Relaxed structures from a DFT study of interstitial He at the 1/2⟨110⟩ edge dislocation in Au (Fm-3m)

They can include metastable forms and reference structures, such as a clean host or a free molecule. Learned potentials proposed many of the starting structures, and made any amorphous part.

The defect in the dipole's cell (Au744He), relaxed in PBEsol with the first 508 atoms held:
745
Lattice="45.2454 0 0 0.075 28.1256 2.5003 0 0 10.0012" pbc="T T T"
Au 8.725 1.284 0.74
Au 23.876 1.319 0.722
Au 11.742 1.388 0.701
Au 14.77 1.437 0.68
Au 17.816 1.442 0.676
Au 20.855 1.407 0.688
Au 36.059 7.801 0.727
Au 38.954 7.782 0.73
Au 41.85 7.791 0.73
Au 44.748 7.834 0.726
Au 2.397 7.917 0.72
Au 30.279 7.947 0.721
Au 33.164 7.853 0.723
Au 5.265 8.04 0.729
Au 27.429 8.082 0.746
Au 29.917 1.037 0.81
Au 5.706 1.143 0.784
Au 26.898 1.184 0.766
Au 8.085 8.195 0.786
Au 24.631 8.24 0.828
Au 10.857 8.327 0.906
Au 21.872 8.342 0.965
Au 19.122 8.338 1.106
Au 13.607 8.359 1.054
Au 16.362 8.323 1.15
Au 13.216 3.692 1.431
Au 16.287 3.703 1.404
Au 19.368 3.695 1.414
Au 7.133 3.493 1.539
Au 25.469 3.533 1.517
Au 10.166 3.622 1.484
Au 22.427 3.647 1.46
Au 34.482 3.171 1.627
Au 31.498 3.261 1.604
Au 4.117 3.352 1.584
Au 28.494 3.389 1.567
Au 40.397 10.148 1.553
Au 0.866 10.234 1.57
Au 34.683 10.187 1.561
Au 37.539 10.153 1.553
Au 43.256 10.17 1.56
Au 3.706 10.35 1.588
Au 31.834 10.263 1.575
Au 29.002 10.393 1.602
Au 6.524 10.511 1.628
Au 26.188 10.561 1.65
Au 9.333 10.673 1.691
Au 23.378 10.706 1.72
Au 29.161 17.584 1.653
Au 26.344 17.747 1.695
Au 9.23 17.838 1.727
Au 12.082 17.915 1.736
Au 14.941 17.947 1.742
Au 17.8 17.95 1.741
Au 20.657 17.926 1.733
Au 23.508 17.863 1.718
Au 12.148 10.764 1.77
Au 14.959 10.774 1.836
Au 17.758 10.766 1.849
Au 20.563 10.766 1.799
Au 14.734 5.961 2.128
Au 17.836 5.956 2.11
Au 11.62 5.932 2.216
Au 20.948 5.943 2.174
Au 27.104 5.74 2.337
Au 8.536 5.837 2.303
Au 24.056 5.868 2.272
Au 38.944 5.437 2.425
Au 33.065 5.519 2.405
Au 36.009 5.46 2.419
Au 41.877 5.451 2.424
Au 44.818 5.5 2.414
Au 2.53 5.586 2.391
Au 30.101 5.614 2.378
Au 5.511 5.705 2.356
Au 33.307 12.6 2.413
Au 30.476 12.711 2.441
Au 22.379 27.209 2.439
Au 13.37 27.258 2.431
Au 16.373 27.289 2.425
Au 19.377 27.273 2.427
Au 5.064 12.825 2.466
Au 27.656 12.873 2.475
Au 7.881 12.995 2.504
Au 24.837 13.035 2.514
Au 10.707 13.117 2.546
Au 28.402 26.956 2.511
Au 7.366 27.061 2.485
Au 25.385 27.099 2.469
Au 10.372 27.181 2.451
Au 22.01 13.134 2.558
Au 13.537 13.169 2.586
Au 16.361 13.175 2.608
Au 19.182 13.169 2.596
Au 27.915 20.058 2.553
Au 10.581 20.245 2.574
Au 25.055 20.183 2.568
Au 13.479 20.298 2.568
Au 16.376 20.317 2.565
Au 19.271 20.307 2.564
Au 22.166 20.265 2.566
Au 31.423 26.814 2.557
Au 10.233 1.343 3.22
Au 25.387 1.255 3.243
Au 13.253 1.419 3.188
Au 16.292 1.444 3.176
Au 19.338 1.43 3.18
Au 22.366 1.37 3.203
Au 34.611 7.822 3.225
Au 37.507 7.788 3.229
Au 40.402 7.783 3.231
Au 43.299 7.808 3.229
Au 0.952 7.87 3.223
Au 31.719 7.895 3.221
Au 3.836 7.973 3.221
Au 28.848 8.009 3.228
Au 6.682 8.115 3.25
Au 31.423 0.972 3.329
Au 28.408 1.109 3.289
Au 7.216 1.216 3.263
Au 26.023 8.162 3.279
Au 9.475 8.27 3.34
Au 31.921 15.035 3.265
Au 29.1 15.185 3.305
Au 6.448 15.313 3.343
Au 26.282 15.355 3.34
Au 23.248 8.304 3.393
Au 9.273 15.454 3.371
Au 12.109 15.536 3.394
Au 20.619 15.545 3.396
Au 23.454 15.48 3.37
Au 14.947 15.566 3.411
Au 17.783 15.567 3.412
Au 9.021 22.534 3.402
Au 26.699 22.46 3.42
Au 11.973 22.612 3.381
Au 20.78 22.63 3.375
Au 23.728 22.563 3.391
Au 14.911 22.654 3.371
Au 17.844 22.66 3.369
Au 12.233 8.358 3.48
Au 20.498 8.352 3.541
Au 29.707 22.328 3.465
Au 14.983 8.34 3.616
Au 17.743 8.322 3.647
Au 14.748 3.701 3.913
Au 17.829 3.701 3.905
Au 20.9 3.68 3.934
Au 26.984 3.461 4.044
Au 8.648 3.562 4.013
Au 23.95 3.597 3.988
Au 11.689 3.666 3.956
Au 32.992 3.211 4.118
Au 29.999 3.321 4.088
Au 5.622 3.421 4.063
Au 38.968 10.148 4.053
Au 33.257 10.219 4.068
Au 36.11 10.166 4.057
Au 41.827 10.155 4.056
Au 44.685 10.196 4.064
Au 2.288 10.285 4.078
Au 30.415 10.321 4.086
Au 5.117 10.426 4.105
Au 27.593 10.475 4.123
Au 30.565 17.499 4.123
Au 7.929 10.596 4.157
Au 24.784 10.642 4.183
Au 10.74 10.73 4.23
Au 27.755 17.67 4.177
Au 7.81 17.78 4.218
Au 24.928 17.812 4.209
Au 10.655 17.883 4.233
Au 13.511 17.936 4.24
Au 19.228 17.942 4.238
Au 22.084 17.901 4.227
Au 16.371 17.952 4.243
Au 28.315 24.678 4.233
Au 25.305 24.813 4.193
Au 10.434 24.886 4.177
Au 22.317 24.912 4.167
Au 13.409 24.956 4.161
Au 16.376 24.985 4.156
Au 19.343 24.97 4.157
Au 21.971 10.748 4.261
Au 13.555 10.776 4.307
Au 19.159 10.769 4.331
Au 16.359 10.767 4.351
Au 16.286 5.958 4.608
Au 19.389 5.955 4.633
Au 22.508 5.913 4.725
Au 13.179 5.955 4.667
Au 7.017 5.772 4.833
Au 25.588 5.808 4.809
Au 10.07 5.893 4.764
Au 37.477 5.444 4.924
Au 40.41 5.44 4.926
Au 1.049 5.539 4.904
Au 34.539 5.485 4.914
Au 43.346 5.471 4.921
Au 4.016 5.642 4.875
Au 31.586 5.562 4.893
Au 28.608 5.674 4.86
Au 31.89 12.647 4.927
Au 34.725 12.567 4.901
Au 11.871 27.226 4.939
Au 20.878 27.247 4.931
Au 14.871 27.28 4.927
Au 17.875 27.287 4.926
Au 3.654 12.743 4.95
Au 29.065 12.788 4.957
Au 6.472 12.912 4.985
Au 26.247 12.959 4.994
Au 9.293 13.065 5.025
Au 23.424 13.094 5.036
Au 29.327 19.981 5.028
Au 29.913 26.883 5.034
Au 26.892 27.03 4.989
Au 8.871 27.126 4.967
Au 23.88 27.16 4.952
Au 12.122 13.151 5.067
Au 14.95 13.175 5.101
Au 17.771 13.173 5.106
Au 20.595 13.158 5.079
Au 26.49 20.126 5.065
Au 9.134 20.204 5.078
Au 23.612 20.23 5.068
Au 12.03 20.277 5.071
Au 14.928 20.312 5.066
Au 17.823 20.316 5.064
Au 20.719 20.291 5.065
Au 8.725 1.284 5.741
Au 23.876 1.319 5.722
Au 11.742 1.388 5.702
Au 14.77 1.437 5.68
Au 17.816 1.442 5.676
Au 20.855 1.407 5.689
Au 36.059 7.801 5.728
Au 38.954 7.782 5.73
Au 41.85 7.791 5.731
Au 44.748 7.834 5.727
Au 2.397 7.917 5.721
Au 30.279 7.947 5.722
Au 33.164 7.853 5.723
Au 5.265 8.04 5.729
Au 27.429 8.082 5.746
Au 29.917 1.037 5.81
Au 5.706 1.143 5.785
Au 26.898 1.184 5.767
Au 8.085 8.195 5.787
Au 24.631 8.24 5.829
Au 30.51 15.104 5.785
Au 27.692 15.272 5.823
Au 10.857 8.327 5.907
Au 7.859 15.39 5.858
Au 24.869 15.425 5.856
Au 10.69 15.503 5.884
Au 22.037 15.52 5.884
Au 13.528 15.556 5.904
Au 16.365 15.569 5.914
Au 19.2 15.56 5.907
Au 28.197 22.396 5.94
Au 25.21 22.516 5.904
Au 10.499 22.578 5.89
Au 13.443 22.638 5.875
Au 19.311 22.649 5.871
Au 22.252 22.601 5.881
Au 16.378 22.661 5.87
Au 21.872 8.342 5.966
Au 19.122 8.338 6.106
Au 13.607 8.359 6.054
Au 16.362 8.323 6.15
Au 13.216 3.692 6.431
Au 16.287 3.703 6.404
Au 19.368 3.695 6.415
Au 7.133 3.493 6.54
Au 25.469 3.533 6.517
Au 10.166 3.622 6.485
Au 22.427 3.648 6.46
Au 34.482 3.171 6.628
Au 31.498 3.261 6.605
Au 4.117 3.352 6.585
Au 28.494 3.389 6.568
Au 40.397 10.148 6.554
Au 0.866 10.234 6.57
Au 34.683 10.187 6.562
Au 37.539 10.153 6.554
Au 43.256 10.17 6.56
Au 3.706 10.35 6.589
Au 31.834 10.263 6.576
Au 29.002 10.393 6.602
Au 6.524 10.511 6.628
Au 26.188 10.561 6.65
Au 9.333 10.673 6.692
Au 23.378 10.706 6.721
Au 29.161 17.584 6.653
Au 26.344 17.747 6.696
Au 9.23 17.838 6.727
Au 12.082 17.915 6.737
Au 14.941 17.947 6.742
Au 17.8 17.95 6.742
Au 20.657 17.926 6.733
Au 23.508 17.863 6.719
Au 26.807 24.749 6.711
Au 8.942 24.836 6.69
Au 11.923 24.926 6.667
Au 20.829 24.947 6.661
Au 23.809 24.867 6.678
Au 14.893 24.976 6.658
Au 17.859 24.983 6.656
Au 12.148 10.764 6.77
Au 14.959 10.774 6.837
Au 17.758 10.766 6.85
Au 20.563 10.766 6.8
Au 29.828 24.605 6.759
Au 14.734 5.961 7.129
Au 17.836 5.956 7.11
Au 11.62 5.933 7.217
Au 20.948 5.943 7.175
Au 27.104 5.74 7.338
Au 8.536 5.837 7.304
Au 24.056 5.868 7.272
Au 38.944 5.437 7.426
Au 33.065 5.519 7.405
Au 36.009 5.46 7.42
Au 41.877 5.451 7.425
Au 44.818 5.5 7.414
Au 2.53 5.586 7.392
Au 30.101 5.614 7.378
Au 5.511 5.705 7.356
Au 33.307 12.6 7.414
Au 30.476 12.711 7.442
Au 22.379 27.209 7.44
Au 13.37 27.258 7.432
Au 16.373 27.289 7.426
Au 19.377 27.273 7.427
Au 5.064 12.825 7.467
Au 27.656 12.873 7.475
Au 7.881 12.995 7.505
Au 24.837 13.035 7.515
Au 10.707 13.117 7.547
Au 28.402 26.956 7.511
Au 7.366 27.061 7.486
Au 25.385 27.099 7.47
Au 10.372 27.181 7.452
Au 22.01 13.134 7.559
Au 13.537 13.169 7.587
Au 16.361 13.175 7.608
Au 19.182 13.169 7.597
Au 27.915 20.058 7.553
Au 10.581 20.245 7.575
Au 25.055 20.183 7.569
Au 13.479 20.298 7.568
Au 16.376 20.317 7.565
Au 19.271 20.307 7.565
Au 22.166 20.265 7.567
Au 31.423 26.814 7.557
Au 10.233 1.343 8.22
Au 25.387 1.255 8.244
Au 13.253 1.419 8.188
Au 16.292 1.444 8.177
Au 19.338 1.43 8.18
Au 22.366 1.37 8.203
Au 34.611 7.822 8.226
Au 37.507 7.788 8.23
Au 40.402 7.783 8.231
Au 43.299 7.808 8.229
Au 0.952 7.87 8.224
Au 31.719 7.895 8.221
Au 3.836 7.973 8.222
Au 28.848 8.009 8.229
Au 31.423 0.972 8.329
Au 28.408 1.109 8.289
Au 7.216 1.216 8.263
Au 6.682 8.115 8.25
Au 26.023 8.162 8.279
Au 9.475 8.27 8.34
Au 31.921 15.035 8.265
Au 29.1 15.185 8.305
Au 6.448 15.313 8.344
Au 26.282 15.355 8.34
Au 23.248 8.304 8.393
Au 9.273 15.454 8.372
Au 12.109 15.536 8.395
Au 20.619 15.545 8.397
Au 23.454 15.48 8.37
Au 14.947 15.566 8.411
Au 17.783 15.567 8.413
Au 9.021 22.534 8.402
Au 26.699 22.46 8.421
Au 11.973 22.612 8.381
Au 20.78 22.63 8.375
Au 23.728 22.563 8.391
Au 14.911 22.654 8.372
Au 17.844 22.66 8.37
Au 12.233 8.358 8.481
Au 20.498 8.352 8.541
Au 29.707 22.328 8.466
Au 14.983 8.34 8.616
Au 17.743 8.322 8.647
Au 14.749 3.701 8.913
Au 17.829 3.701 8.905
Au 20.9 3.68 8.934
Au 26.984 3.461 9.044
Au 8.648 3.562 9.013
Au 23.95 3.597 8.989
Au 11.689 3.666 8.957
Au 32.992 3.211 9.118
Au 29.999 3.321 9.088
Au 5.622 3.421 9.064
Au 38.968 10.148 9.053
Au 33.257 10.219 9.068
Au 36.11 10.166 9.057
Au 41.827 10.155 9.056
Au 44.685 10.196 9.065
Au 2.288 10.285 9.078
Au 30.415 10.321 9.087
Au 5.117 10.426 9.106
Au 27.593 10.475 9.123
Au 30.565 17.499 9.123
Au 7.928 10.596 9.157
Au 24.784 10.642 9.183
Au 10.74 10.73 9.23
Au 27.755 17.67 9.177
Au 7.81 17.78 9.219
Au 24.928 17.812 9.209
Au 10.655 17.883 9.233
Au 13.511 17.936 9.24
Au 19.228 17.942 9.238
Au 22.084 17.901 9.227
Au 16.371 17.952 9.243
Au 28.315 24.678 9.234
Au 25.305 24.813 9.193
Au 10.434 24.886 9.177
Au 22.317 24.912 9.168
Au 13.409 24.956 9.161
Au 16.376 24.985 9.156
Au 19.343 24.97 9.158
Au 21.971 10.748 9.261
Au 13.555 10.776 9.308
Au 19.159 10.769 9.332
Au 16.359 10.767 9.352
Au 16.286 5.958 9.609
Au 19.389 5.955 9.633
Au 22.508 5.913 9.726
Au 13.179 5.955 9.667
Au 7.017 5.772 9.833
Au 25.588 5.808 9.81
Au 10.07 5.893 9.765
Au 37.477 5.444 9.924
Au 40.41 5.44 9.926
Au 1.049 5.539 9.905
Au 34.539 5.485 9.914
Au 43.346 5.471 9.921
Au 4.016 5.642 9.875
Au 31.586 5.562 9.893
Au 28.608 5.674 9.86
Au 31.89 12.647 9.928
Au 34.725 12.567 9.902
Au 11.871 27.226 9.94
Au 20.878 27.247 9.932
Au 14.871 27.28 9.928
Au 17.875 27.287 9.926
Au 3.654 12.743 9.951
Au 29.065 12.788 9.958
Au 6.472 12.912 9.985
Au 26.247 12.959 9.995
Au 9.293 13.065 10.026
Au 23.424 13.094 10.037
Au 29.327 19.981 10.028
Au 29.913 26.883 10.034
Au 26.892 27.03 9.989
Au 8.871 27.126 9.967
Au 23.88 27.16 9.953
Au 12.122 13.151 10.068
Au 14.95 13.175 10.101
Au 17.771 13.173 10.107
Au 20.595 13.158 10.08
Au 26.49 20.126 10.065
Au 9.134 20.204 10.079
Au 23.612 20.23 10.069
Au 12.03 20.277 10.071
Au 14.928 20.312 10.066
Au 17.823 20.316 10.065
Au 20.719 20.291 10.066
Au 30.51 15.104 10.786
Au 27.692 15.272 10.824
Au 7.859 15.39 10.859
Au 24.869 15.425 10.856
Au 10.69 15.503 10.884
Au 22.037 15.52 10.884
Au 13.528 15.556 10.905
Au 16.365 15.569 10.915
Au 19.2 15.56 10.907
Au 28.197 22.396 10.941
Au 25.21 22.516 10.904
Au 10.499 22.578 10.89
Au 13.443 22.638 10.875
Au 19.311 22.649 10.872
Au 22.252 22.601 10.882
Au 16.378 22.661 10.87
Au 26.807 24.749 11.712
Au 8.942 24.836 11.691
Au 11.923 24.926 11.668
Au 20.829 24.947 11.661
Au 23.809 24.867 11.679
Au 14.893 24.976 11.658
Au 17.859 24.983 11.656
Au 29.828 24.605 11.759
Au 35.946 0.839 0.849
Au 41.926 0.808 0.841
Au 32.924 0.924 0.846
Au 44.915 0.899 0.811
Au 2.681 1.019 0.799
Au 38.937 0.801 0.857
Au 34.772 17.327 1.542
Au 37.46 3.123 1.631
Au 40.42 3.11 1.633
Au 1.11 3.239 1.601
Au 43.377 3.154 1.618
Au 0.757 17.399 1.594
Au 31.965 17.422 1.597
Au 3.57 17.539 1.658
Au 6.392 17.697 1.702
Au 38.971 19.78 2.244
Au 36.218 19.717 2.304
Au 41.698 19.662 2.277
Au 36.142 12.538 2.393
Au 38.982 12.523 2.386
Au 41.82 12.53 2.394
Au 44.658 12.574 2.412
Au 2.244 12.672 2.435
Au 44.494 19.731 2.353
Au 33.477 19.771 2.401
Au 2.031 19.859 2.473
Au 30.718 19.897 2.495
Au 4.853 19.998 2.538
Au 43.555 26.676 2.534
Au 1.329 26.805 2.514
Au 4.356 26.939 2.512
Au 7.703 20.139 2.57
Au 37.499 26.647 2.591
Au 40.518 26.638 2.581
Au 34.435 26.73 2.608
Au 42.892 22.03 2.952
Au 34.746 14.944 3.232
Au 37.57 14.905 3.205
Au 40.397 14.905 3.209
Au 43.225 14.927 3.233
Au 43.415 0.845 3.319
Au 1.173 0.959 3.309
Au 4.196 1.086 3.297
Au 0.809 15.002 3.268
Au 3.628 15.143 3.309
Au 37.42 0.841 3.372
Au 40.444 0.79 3.351
Au 34.431 0.882 3.352
Au 0.345 22.172 3.381
Au 3.197 22.292 3.394
Au 6.098 22.417 3.406
Au 32.741 22.213 3.555
Au 35.776 22.142 3.675
Au 38.894 22.127 3.796
Au 36.177 17.309 4.017
Au 38.973 17.293 3.983
Au 41.782 17.301 4.015
Au 38.948 3.108 4.136
Au 41.899 3.126 4.128
Au 35.971 3.151 4.133
Au 44.861 3.19 4.111
Au 2.609 3.296 4.093
Au 44.599 17.339 4.065
Au 33.369 17.364 4.07
Au 2.161 17.466 4.129
Au 4.979 17.618 4.183
Au 43.641 24.389 4.238
Au 1.486 24.561 4.233
Au 4.477 24.666 4.227
Au 7.456 24.784 4.206
Au 31.337 24.543 4.296
Au 37.409 24.407 4.396
Au 40.413 24.411 4.373
Au 34.365 24.454 4.371
He 41.547 22.102 4.714
Au 37.586 19.739 4.761
Au 40.315 19.725 4.761
Au 43.089 19.731 4.796
Au 37.562 12.526 4.888
Au 40.401 12.521 4.889
Au 43.24 12.546 4.904
Au 0.829 12.618 4.924
Au 34.846 19.731 4.852
Au 0.619 19.801 4.934
Au 32.102 19.824 4.951
Au 3.433 19.927 5.011
Au 42.031 26.615 5.048
Au 45.064 26.748 5.012
Au 2.856 26.885 5.021
Au 5.868 27.005 5.005
Au 6.269 20.072 5.059
Au 35.953 26.696 5.107
Au 38.953 26.686 5.131
Au 32.928 26.769 5.085
Au 36.159 14.92 5.719
Au 38.983 14.9 5.704
Au 41.812 14.91 5.718
Au 33.332 14.979 5.749
Au 41.93 0.809 5.837
Au 32.919 0.924 5.845
Au 44.91 0.893 5.814
Au 2.681 1.019 5.803
Au 44.639 14.961 5.753
Au 2.218 15.07 5.789
Au 5.036 15.224 5.828
Au 38.96 0.785 5.854
Au 35.923 0.86 5.873
Au 44.002 22.132 5.874
Au 1.746 22.236 5.871
Au 4.647 22.354 5.906
Au 7.564 22.478 5.906
Au 31.227 22.264 6.009
Au 34.289 22.17 6.125
Au 37.312 22.141 6.215
Au 34.771 17.326 6.543
Au 37.575 17.298 6.496
Au 40.378 17.281 6.492
Au 43.187 17.319 6.535
Au 37.469 3.116 6.633
Au 40.423 3.11 6.633
Au 1.109 3.239 6.601
Au 43.377 3.152 6.621
Au 0.753 17.403 6.596
Au 31.965 17.422 6.598
Au 40.167 22.097 6.554
Au 3.568 17.539 6.658
Au 6.392 17.698 6.703
Au 42.077 24.28 6.694
Au 45.196 24.497 6.707
Au 2.976 24.606 6.736
Au 5.962 24.723 6.72
Au 32.854 24.487 6.832
Au 35.882 24.437 6.899
Au 38.888 24.444 6.95
Au 41.696 19.716 7.225
Au 36.21 19.73 7.303
Au 38.94 19.7 7.269
Au 36.142 12.538 7.394
Au 38.981 12.522 7.388
Au 41.82 12.531 7.395
Au 44.658 12.575 7.413
Au 2.244 12.674 7.436
Au 33.472 19.767 7.402
Au 44.451 19.762 7.364
Au 2.02 19.858 7.469
Au 30.716 19.898 7.496
Au 4.847 19.999 7.54
Au 43.537 26.678 7.507
Au 1.333 26.811 7.521
Au 4.358 26.942 7.517
Au 7.702 20.139 7.57
Au 40.559 26.592 7.576
Au 34.43 26.733 7.605
Au 37.443 26.697 7.644
Au 34.747 14.945 8.233
Au 37.572 14.909 8.209
Au 40.397 14.906 8.212
Au 43.223 14.931 8.235
Au 37.463 0.796 8.348
Au 40.439 0.792 8.346
Au 43.415 0.844 8.328
Au 1.169 0.952 8.305
Au 4.194 1.082 8.296
Au 0.807 15.007 8.269
Au 3.627 15.144 8.31
Au 0.29 22.18 8.269
Au 34.428 0.884 8.362
Au 42.309 22.11 8.422
Au 3.183 22.291 8.393
Au 6.097 22.417 8.409
Au 32.753 22.211 8.56
Au 35.836 22.151 8.681
Au 36.177 17.31 9.018
Au 38.981 17.306 8.991
Au 41.776 17.309 9.012
Au 38.837 22.119 8.963
Au 35.983 3.136 9.128
Au 38.944 3.107 9.134
Au 41.897 3.124 9.13
Au 44.862 3.192 9.11
Au 2.608 3.294 9.092
Au 44.595 17.348 9.06
Au 33.369 17.364 9.071
Au 2.162 17.467 9.128
Au 4.979 17.618 9.183
Au 43.643 24.443 9.189
Au 1.454 24.537 9.231
Au 4.468 24.663 9.229
Au 7.455 24.783 9.208
Au 40.62 24.259 9.32
Au 31.337 24.541 9.294
Au 37.395 24.42 9.441
Au 34.364 24.452 9.366
Au 40.353 19.78 9.734
Au 34.847 19.738 9.848
Au 37.586 19.72 9.777
Au 43.074 19.704 9.804
Au 37.562 12.528 9.89
Au 40.4 12.521 9.89
Au 43.239 12.545 9.903
Au 0.83 12.616 9.923
Au 0.622 19.801 9.909
Au 32.102 19.824 9.953
Au 3.431 19.927 10.01
Au 45.057 26.735 10.021
Au 2.845 26.873 10.018
Au 5.866 27.003 10.005
Au 6.27 20.072 10.058
Au 39.054 26.589 10.076
Au 42.037 26.631 10.052
Au 35.94 26.701 10.128
Au 32.925 26.768 10.086
Au 44.138 22.124 10.593
Au 36.16 14.925 10.72
Au 38.982 14.909 10.704
Au 41.809 14.909 10.718
Au 33.332 14.98 10.749
Au 44.641 14.956 10.749
Au 2.218 15.071 10.79
Au 5.036 15.224 10.828
Au 1.736 22.23 10.873
Au 4.636 22.352 10.902
Au 7.561 22.478 10.907
Au 31.22 22.263 11.005
Au 34.279 22.173 11.106
Au 37.333 22.128 11.305
Au 40.537 22.105 11.317
Au 37.582 17.313 11.501
Au 40.371 17.295 11.491
Au 43.19 17.301 11.532
Au 45.18 24.455 11.736
Au 2.969 24.602 11.729
Au 5.961 24.721 11.718
Au 42.083 24.385 11.799
Au 32.85 24.488 11.832
Au 35.876 24.429 11.903
Au 39 24.354 11.881
